LDA predicts that tetragonal (P42/nmc) Hf0.5Zr0.5O2 doped with 6.25 at.% Ge (cation basis) (clamped to the polar phase's (001) plane at -3% biaxial strain, in its own lowest orientation, one quasi-random Hf15Zr15Ge2O64 cell) (remark: not checked against measurements; the tetragonal cell is distorted, and is tetragonal only on average) has a shortest pseudocubic lattice parameter of 4.827 Å, a second-longest pseudocubic lattice parameter of 5.058 Å and a max(apc, bpc, cpc) of 5.209 Å.

r²SCAN+rVV10 gives Y/Nb co-doped tetragonal ZrO2 (P42/nmc) with 6.25% Y and 6.25% Nb on the cation sites (clamped to the polar phase's (001) plane at -2% biaxial strain, in its own lowest orientation, one quasi-random Zr28Y2Nb2O64 cell) (remark: not checked against measurements) a shortest pseudocubic lattice parameter of 4.968 Å, a second-longest pseudocubic lattice parameter of 5.170 Å and a max(apc, bpc, cpc) of 5.215 Å.

r²SCAN+rVV10 predicts that Ti-doped monoclinic ZrO2 (P21/c) with 6.25% of cation sites substituted (clamped to the polar phase's (111) plane at -1% biaxial strain, in its own lowest orientation, one quasi-random Zr30Ti2O64 cell) (remark: not checked against measurements; the monoclinic phase is strongly distorted) has a shortest pseudocubic lattice parameter of 5.060 Å, a second-longest pseudocubic lattice parameter of 5.165 Å and a max(apc, bpc, cpc) of 5.377 Å.

PBEsol predicts that antipolar orthorhombic (Pbca) ZrO2 with Sr on 6.25% of the cation sites and compensating vacancies on 3.12% of the O sites, with the dopants filling adjacent cation planes in turn, normal to the polar phase's c axis (stress-free, Zr30Sr2O62 cell) (remark: not checked against measurements) has a shortest pseudocubic lattice parameter of 5.050 Å, a second-longest pseudocubic lattice parameter of 5.123 Å and a max(apc, bpc, cpc) of 5.258 Å.